Computed values

freestanding (101)-oriented Hf₀.₅Zr₀.₅O₂ thin film 8 cation layers thick, cut from the ferroelectric orthorhombic Pca2_1 phase, P along c, Hf and Zr ordered on alternate planes, F⁻ adsorption on the positive side and F-for-O substitution on the negative side, 2 of each per 37 Å² / PBEsol on r2SCAN+rVV10 geometries (remark: not checked against measurements; includes the effect of the field from its faces' net charge; the bare film is only metastable; it may have no barrier to the lower form; only metastable) / per-pair energy of placing charges on the bare film's surfaces by reaction with HF and elimination of H₂O (negative means energetically favourable) -2.563 eV